| Crystal | Space group | Functional | Remark | Maximum local spin moment [Bohr magnetons] | observed |
|---|---|---|---|---|---|
| La2CoO4 | Cmmm, #65 | GGA-PBEsol | not the ground state | 0.866 | La2CoO4 (Cmce): ordered moment 2.9 μB (for Co) |